Simulation summary

* TiAl2Cl8 [C2/c], neutral Al vacancy, 44-atom cell: r2SCAN+D3(BJ) computed maximum bandgap in the neighbourhood of the Fermi energy 1.592 eV, computed electronic gap between occupied and empty levels 0.089 eV
* CdAl2SnO6 [R3], Tl substituting for Cd, 1 in 7: HSE (remark: doubtful) total magnetic moment per cell 1 μB
* Sr3PtSn3 [P-1], La substituting for Sr (15-fold site), 1 in 12: HSE substitution energy -0.75 eV
* Al3 Nb2 (001) [C2/m], 14.3 Å thin film: r²SCAN specific surface energy 2.84 J m-2
* CaMg2CdTe4 [I4/mmm]: PET-MAD-S 1.6 (machine-learned potential) elastic constant C$_{44}$ 25.71 GPa, highest zone-center phonon frequency of the computed cell 210.4 cm⁻¹, Poisson's ratio from the Hill-averaged bulk and shear moduli 0.248, longitudinal acoustic velocity (polycrystalline average) 3.990 km/s, transverse wave speed c$_{T}$ in a polycrystalline solid 2.310 km/s, θ$_{D}$ from elastic constants 249.6 K
* ordered Mg$_{0.25}$Cd$_{0.25}$Zn$_{0.5}$Se [Pmm2], Be$_{\mathrm{Mg}}$, 1 of 4 replaced: PET-OMat-S+D3(BJ) (machine-learned potential) substitution energy 1.11 eV
* Pd2 Sc1 Ti1 [P4/mmm]: vdW-DF3-opt2 DOS within ~0.4 eV of E$_{F}$ 1.158 states/eV per atom
* Al1 As2 In2 N1 [P3m1]: PET-MAD-S 1.6 (machine-learned potential) (remark: without LO-TO splitting) highest phonon wavenumber at q = 0 (without LO–TO splitting) 520 cm⁻¹
* As1 Cu1 Sr1 (11$\bar{2}$0) [P$\bar{6}$m2], 10.4 Å thin film: LDA DOS within ~0.2 eV of E$_{F}$ 0.100 states/eV per atom
* LaMnSbO6 [P312], (11-20) surface, 10.2 Å film: vdW-DF-cx largest on-site spin moment 2.590 μB
* Hf1 Mo1 Si6 Ti1 [P2]: r²SCAN DOS within ~0.4 eV of E$_{F}$ 0.270 states/eV per atom
* Au6 Bi1 In2 Sb3 [Pm]: optB88-vdW DOS within ~0.4 eV of E$_{F}$ 0.363 states/eV per atom
* Ga1 Hf1 Mg1 Rh1 [F$\bar{4}$3m], Zn$_{\mathrm{Ga}}$, 1 of 8 replaced: BEEF-vdW DOS within ~0.4 eV of E$_{F}$ 0.496 states/eV per atom
* MnCoO4 [C2/m], sheet, 1 layer: r²SCAN largest on-site spin moment 2.678 μB
* Ag1 Pt7 [Fm$\bar{3}$m], neutral V$_{\mathrm{Pt}}$ (next to 12 Pt), Ag-rich case, periodic cell with 32 atoms: rev-vdW-DF2 (remark: doubtful: it includes the strain energy of another functional's geometry) formation enthalpy 1.71 eV
* chalcopyrite CuGaSe2 [I-42d], Ti substituting for Cu, 1 in 8: HISS (remark: doubtful: the moment doesn't fit the electron count, so bands are partly filled on this k-mesh) computed maximum bandgap in the neighbourhood of the Fermi energy 1.879 eV, computed electronic gap between occupied and empty levels 0.000 eV, total magnetic moment per cell 2 μB, largest on-site spin moment 1.649 μB [measured: undoped CuGaSe2 (chalcopyrite, I-42d): band gap = 1.68 eV (300 K)]
* Cu1 Ni3 (010) [C2/m], 7.4 Å thin film: GGA-PBEsol DOS within ~0.2 eV of E$_{F}$ 1.421 states/eV per atom, spin polarization near the Fermi level -77.59 %, largest on-site spin moment 0.705 μB
* Ag3 Na1 Se4 Zr1 [P$\bar{4}$3m]: GAM harmonic average of the effective mass of holes over crystal directions 0.778 m_0, Hill shear modulus 8.57 GPa, VRH-averaged elastic modulus E 22.65 GPa, elastic constant C$_{11}$ 36.81 GPa, elastic constant C$_{12}$ 13.39 GPa, elastic constant C$_{44}$ 6.93 GPa
* Ag7 Au3 [P$\bar{1}$], Ni$_{\mathrm{Au}}$ (next to 10 Ag and 2 Au), 1 of 9 replaced: PET-OMat-S (machine-learned potential) substitution energy 0.86 eV
* Pd2 Ti3 (110) [P4/mmm], 8.0 Å thin film: r2SCAN+rVV10 (remark: doubtful) E$_{vac}$ − E$_{F}$ 4.08 eV
* Ag4 Hf1 Mg5 [P4/mmm]: GGA-PBEsol DOS within ~0.2 eV of E$_{F}$ 0.464 states/eV per atom
* Cu1 In4 Y5 (110) [P4/mmm], 4.9 Å thin film: vdW-DF2 computed VBM–CBM gap 0.00 eV
* Ag3 Al2 Au3 [P$\bar{6}$2m]: HSE computed VBM–CBM gap 0.00 eV
* Br4 Cs2 F2 Ge1 [I4/mmm]: HSE computed VBM–CBM gap 3.48 eV